DFT results

We ran HSE06@PBE on an atomically thin sheet of tin monosulfide and found that its theoretical E_g is 1.79 eV.
We ran r2SCAN+rVV10 on HfZrSe3Te (P3m1) (-0.5% biaxial strain in the (0001) plane) and found that its average DOS within approximately ±0.2 eV of the Fermi level is 0.147 states/eV per atom.